DFT results

| compound | case | functional | remark | result |
|---|---|---|---|---|
| silicon (001) (clean, 2x1 reconstruction) | band of the Ge-B stretch of BH2 bonded to two Ge (mixed with the skeletal bend at Ge bonded to B, Ge and two Si; the lower in wavenumber of 2 such; one mode per cell) at the reacting site after the step BH3(g) → BH2* + H* (at the two atoms of one dimer (bare Ge and bare Ge)), 2.4 nm² cell | r²SCAN+rVV10 | not checked against measurements; this method's intensities are noisy on Si and Ge, and weak ones by twofold or more; the product may have lower forms | integrated IR absorption intensity per cell, polarised along the surface normal 0.0 km/mol |
| otherwise H-terminated 4H-SiC(11-20) | reaction C2H5* → H* + C2H4(g) (β-hydride elimination; the group's β H atom goes to the Si atom that bore the alkyl) at two bonded surface atoms (Si-C2H5 and C-H), 1.07 nm² cell | HSE06-D3(BJ)//r²SCAN+rVV10 with a CCSD(T) cluster correction | not checked against measurements | reaction energy with products at infinite separation 1.47 eV; reaction energy with products still adsorbed 1.24 eV; energy needed to release the adsorbed product into the gas phase 0.24 eV |